DFT results

According to r²SCAN+rVV10, the band of the antisymmetric N-H stretch of NH2 bonded to Si (one mode per cell) at the reacting site before the step N-HfCl3* + NH3 → N-HfCl2(NH2)* + HCl (earlier: HfCl4 binds at N-H and loses Cl as HCl) on β-Si<sub>3</sub>N<sub>4</sub>(0001) (NH<sub>2</sub>: 6.0 nm⁻², NH: 6.0 nm⁻²) (cell area 1.5 nm²) has a mean length of the stretching bonds of 1.008 Å and a Cartesian force constant between the bond's two atoms (along the bond) of 43.1 eV/Å².
At the r²SCAN+rVV10 level, the band of the antisymmetric Ge-H stretch of GeH3 bonded to Si (one mode per cell) at the reacting site after the step GeH4(g) → GeH3* + H* (at two bonded surface atoms (bare Si and bare Si)) on otherwise H-saturated Si(110) surface (cell area 1.3 nm²) (remark: the product may have lower forms) shows a mean length of the stretching bonds of 1.532 Å and a Cartesian force constant between the bond's two atoms (along the bond) of 15.5 eV/Å².
According to r²SCAN+rVV10, the band of the O-H stretch of OH bonded to two Al (the lower in wavenumber of 2 such; 2 modes per cell) at the reacting site before the step O-H* + Hf(MeCp)2Me(OMe) → O-Hf(MeCp)2(OMe)* + CH4 on hydroxylated α-Al2O3(0001), with 15.3 bridging OH per nm² (1.4 nm² cell) has a mean length of the stretching bonds of 0.961 Å and a Cartesian force constant between the bond's two atoms (along the bond) of 49.2 eV/Å².
According to rev-vdW-DF2, the band of the Si-O stretch of OH bonded to Si (mixed with the motion of the slab's own bonds; the lower in wavenumber of 2 such; 2 modes per cell) at the reacting site before the step O-H* + O-HfCl3* → (O)2HfCl2* + HCl (earlier: HfCl4 binds at O-H and loses Cl as HCl) on OH-terminated amorphous SiO<sub>2</sub> (4.1 OH nm⁻²) (cell area 1.5 nm²) (remark: one small patch, and a learned potential made the glass) has a mean length of the stretching bonds of 1.623 Å.
According to r²SCAN+rVV10, the band of the Si-H stretch of SiH3 bonded to Si (one mode per cell) at the reacting site after the step SiH4(g) → SiH3* + H* (at the two atoms of one dimer (bare Si and bare Si)) on clean Si0.5Ge0.5(001)-2×1 (2.5 nm² cell) (remark: the product may have lower forms) has a mean length of the stretching bonds of 1.486 Å and a Cartesian force constant between the bond's two atoms (along the bond) of 16.6 eV/Å².
At the r²SCAN+rVV10 level, the band of the symmetric Ge-H stretch of GeH3 bonded to Si (one mode per cell) at the reacting site after the step GeH4(g) → GeH3* + H* (at the two atoms of one dimer (bare Si and bare Si)) on clean Si0.75Ge0.25(001)-2×1 (cell area 2.4 nm²) (remark: the product may have lower forms) shows a mean length of the stretching bonds of 1.533 Å and a Cartesian force constant between the bond's two atoms (along the bond) of 15.4 eV/Å².
According to rev-vdW-DF2, the band of the O-H stretch of hydrogen-bonded OH bonded to two Sn (6 modes per cell) on hydroxylated rutile SnO2(110), with 4.7 terminal OH and 4.7 bridging OH per nm² (cell area 1.3 nm²) has a mean length of the stretching bonds of 1.027 Å.
According to rev-vdW-DF2, the band of the O-H stretch of hydrogen-bonded OH bonded to two Hf (one mode per cell) at the reacting site before the step O-H* + O-HfCl3* → (O)2HfCl2* + HCl (earlier: HfCl4 binds at O-H and loses Cl as HCl) on HfO<sub>2</sub>(-111) (monoclinic, hydroxylated, terminal OH 2.3/nm², bridging OH 2.3/nm²) (cell area 1.3 nm²) has a mean length of the stretching bonds of 1.016 Å.
According to r²SCAN+rVV10, the band of the C-Si stretch of SiH3 bonded to C (mixed with the motion of the slab's own bonds; one mode per cell) at the reacting site after the step SiH4(g) → SiH3* + H* (at two bonded surface atoms (bare Si and bare C)) on otherwise hydrogen-covered (11-20) face of 4H-SiC (cell area 1.1 nm²) (remark: the product may have lower forms) has a mean length of the stretching bonds of 1.907 Å, a Cartesian force constant between the bond's two atoms (along the bond) of 10.1 eV/Å² and a share of the named motion in the band of 34 %.
At the r²SCAN+rVV10 level, the band of the N-C stretch of CH3 bonded to N (mixed with the skeletal bend at Hf bonded to three N and O; N-C stretch of CH2 bonded to C and N; the higher in wavenumber of 2 such; 3 modes per cell) at the reacting site after the step O-H* + Hf(NEtMe)4 → O-Hf(NEtMe)3* + HNEtMe on Ge(100)-(2×1) surface made up of H–Ge–Ge–OH dimers with all OH groups on one side of the row (cell area 1.3 nm²) (remark: the product may have lower forms) shows a mean length of the stretching bonds of 1.453 Å, a Cartesian force constant between the bond's two atoms (along the bond) of 19.8 eV/Å² and a share of the named motion in the band of 27 %.
At the r²SCAN+rVV10 level, the band of the Al-N stretch of NH2 bonded to Al and Hf (mixed with the motion of the slab's own bonds; one mode per cell) at the reacting site after the step N-H* + Hf(NMe2)4 → N-Hf(NMe2)3* + HNMe2 on AlN(10-10) passivated with one NH<sub>2</sub> group on every outermost Al and one H atom on every outermost N (cell area 0.9 nm²) (remark: the product may have lower forms) shows a mean length of the stretching bonds of 1.871 Å.
According to DFT (PBEsol), the band of the Ga-Cl stretch of Cl bonded to Ga (one mode per cell) at the reacting site after the step HfCl4 → HfCl3* + Cl* on bare GaAs(110) (cell area 1.4 nm²) (remark: the product may have lower forms) has a mean length of the stretching bonds of 2.194 Å.
According to rev-vdW-DF2, the band of the symmetric C-H stretch of CH3 bonded to O (one mode per cell) at the reacting site before the step OMe* + H* → MeOH (earlier: MeOH dissociates at a bond to H) on uncovered (0001) face of ruthenium (cell area 1.0 nm²) has a mean length of the stretching bonds of 1.102 Å.